* calcite-type GaBO3, (0001) plane strained biaxially by +3%, remaining dimensions unchanged: DFT-PBEsol calculated E_gap 3.4 eV
* OsRh3B8 (Amm2): SevenNet-l3i5 (machine-learned potential) Hill-averaged shear modulus GH 111.7 GPa, Young's modulus (Voigt–Reuss–Hill average) 296.2 GPa
* Co4TiSiO8 (No. 1): PBE+U unit-cell edge length a 5.899 Å, unit-cell parameter b 5.899 Å, unit cell dimension c 10.24 Å
* β′-NbRu, at a pressure of 3 GPa: DFT-PBEsol electronic density of states near the Fermi level (within about 0.2 eV) 1.141 states/eV per atom, ⟨vF⟩ 4.737 10⁵ m/s
* Ba4InNbO8 (No. 12), at a pressure of 6 GPa: HSE06@PBE calculated smallest direct gap 4.710 eV
* AuAgBr2 (R3m): DFT-PBEsol unit-cell edge length a 4.407 Å, density 6.699 g/cm3, mean distance to the closest neighbouring atom 2.631 Å
* TiMoCo4 (No. 216): PET-OMat-S (machine-learned potential) bulk modulus B 196 GPa
* MoSSe (No. 186), (0001) plane strained biaxially by +2.25%: DFT (LDA) mean atomic volume 19 Å³ per atom
* SnGeTe2 (No. 123), (100) plane strained biaxially by -1%: PET-OMat-S (machine-learned potential) mean atomic volume 30 Å³ per atom
* tetragonal InTe (No. 140): DFT-PBE (remark: doubtful) softest optical mode frequency at q = 0 (negative if unstable) -87.31 cm^-1
* antiperovskite Cr3GaN, (001) plane strained biaxially by -1.2%: DFT-r2SCAN (remark: without LO-TO splitting) highest optical phonon frequency at Γ 748 cm^-1
* Zn6S5Se (No. 156), (0001) plane strained biaxially by -1.5%: DFT-PBEsol average electron effective mass 0.16 m_e
* CdGeO2Br2 (No. 25), at a pressure of 6 GPa: PBE+D3(BJ) mean atomic volume 17 Å³ per atom
* MgCdScGa3O8 (No. 160): MACE-MPA-0 (machine-learned potential) bulk modulus B 151 GPa
* HfTi3N2 (No. 38), (010) plane strained biaxially by -0.5%: DFT-PBE electronic density of states near the Fermi level (within about 0.2 eV) 0.464 states/eV per atom
* Nb2CN (P4/mmm), +0.5% biaxial strain in the (001) plane: DFT-PBEsol mean atomic volume 11 Å³ per atom